At the GGA-PBEsol level, a (10-10)-oriented surface of Pd2YSi [P6_3/mmc, hexagonal] (slab thickness = 3.7 Å) shows a computed E_gap of 0.0 eV.

According to GGA-PBEsol, a neutral Al-site vacancy (V_Al) (site 1 of 8) in Al8PAs5Sb2 [Cm, monoclinic] (supercell size: 32 atoms) has a computed maximum gap around the Fermi energy of 0.581 eV and a computed ε(lowest unoccupied) − ε(highest occupied) of 0.000 eV.